Simulation summary

Q: What does r2SCAN give for PRuSe [P2₁/c]?
A: The crystallographic density Dx is 7.116 g cm⁻³, the mean distance to the closest neighbouring atom is 2.393 Å, the lattice parameter along the a axis is 5.936 Å, the unit-cell parameter b is 5.949 Å, the lattice parameter c is 6.016 Å and the ∠(a, c) of the conventional cell is 112.0 deg.
Experiment gives PRuSe (P21/c) a density of 7.14 g/cm³ (arsenopyrite type, 298 K, X-ray density).

Task: estimate the r2SCAN result for ordered Cd₀.₇₅Hg₀.₂₅Se₀.₅Te₀.₅ [P3m1].
Answer: crystallographic density Dx 6.160 g cm⁻³, mean distance to the closest neighbouring atom 2.721 Å, lattice parameter along the a axis 4.495 Å, lattice parameter c 14.65 Å and average Hg-site bond length (4 nearest neighbors) 2.812 Å

Q: What does r2SCAN+D3(BJ) give for TiTaCSe2 [P3m1]?
A: The crystallographic density Dx is 7.921 g cm⁻³, the mean distance to the closest neighbouring atom is 2.359 Å, the lattice parameter along the a axis is 3.287 Å, the lattice parameter c is 8.935 Å and the average Ti-site bond length (3 nearest neighbors) is 2.238 Å.

Task: estimate the r2SCAN result for Ba₂CaS₃ [P3̄m1].
Answer: crystallographic density Dx 3.842 g cm⁻³, mean distance to the closest neighbouring atom 3.062 Å, lattice parameter along the a axis 4.364 Å, lattice parameter c 10.77 Å and average S-site bond length (6 nearest neighbors) 3.097 Å

Task: estimate the r2SCAN result for HfAuAgZn [F-43m].
Answer: crystallographic density Dx 13.16 g cm⁻³, mean distance to the closest neighbouring atom 2.823 Å, lattice parameter along the a axis 6.519 Å and average Ag-site bond length (8 nearest neighbors) 2.823 Å

Task: estimate the PBEsol result for CMoNTi [P2/m].
Answer: crystallographic density Dx 7.234 g cm⁻³, mean distance to the closest neighbouring atom 2.119 Å, lattice parameter along the a axis 5.219 Å, unit-cell parameter b 3.013 Å, lattice parameter c 5.258 Å and ∠(a, c) of the conventional cell 109.4 deg

Q: What does HSE06 give for AuCl₂HK₄ [P2/m]?
A: The crystallographic density Dx is 2.722 g cm⁻³, the mean distance to the closest neighbouring atom is 3.150 Å, the lattice parameter along the a axis is 7.825 Å, the unit-cell parameter b is 4.481 Å, the lattice parameter c is 7.835 Å and the ∠(a, c) of the conventional cell is 109.2 deg.

Task: estimate the r2SCAN result for BaCdIn₃ [I4mm].
Answer: crystallographic density Dx 6.695 g cm⁻³, mean distance to the closest neighbouring atom 3.049 Å, lattice parameter along the a axis 4.873 Å, lattice parameter c 12.41 Å and average Cd-site bond length (5 nearest neighbors) 2.919 Å

Q: What does r2SCAN give for CuNb₂Si₂ [Immm]?
A: The crystallographic density Dx is 6.996 g cm⁻³, the mean distance to the closest neighbouring atom is 2.454 Å, the lattice parameter along the a axis is 3.692 Å, the unit-cell parameter b is 5.153 Å, the lattice parameter c is 7.624 Å and the average Cu-site bond length (4 nearest neighbors) is 2.307 Å.

Q: What does HSE06 give for BCu₂InSe₃Te [P1]?
A: The crystallographic density Dx is 5.803 g cm⁻³, the mean distance to the closest neighbouring atom is 2.263 Å, the lattice parameter along the a axis is 5.652 Å, the unit-cell parameter b is 5.678 Å, the lattice parameter c is 6.754 Å and the average nearest-neighbor distance for selenium atoms is 2.085 Å.

Task: estimate the r2SCAN result for ordered Hf₀.₂₅Zr₀.₅Ti₀.₂₅N [Pmmm].
Answer: crystallographic density Dx 8.468 g cm⁻³, mean distance to the closest neighbouring atom 2.236 Å, lattice parameter along the a axis 3.187 Å, unit-cell parameter b 4.498 Å, lattice parameter c 6.360 Å and average Ti-site bond length (6 nearest neighbors) 2.252 Å

Q: What does r2SCAN give for AlCaS₄Tl [Cmcm]?
A: The crystallographic density Dx is 3.852 g cm⁻³, the mean distance to the closest neighbouring atom is 2.372 Å, the lattice parameter along the a axis is 7.529 Å, the unit-cell parameter b is 11.70 Å, the lattice parameter c is 7.825 Å and the average Tl-site bond length (4 nearest neighbors) is 2.562 Å.